{"compound": "Al4GaN4As", "space_group": "I-4m2", "system": "+1.5% uniaxial strain along [001]", "method": "DFT (r2SCAN)", "average Poisson strain [%]": -0.513}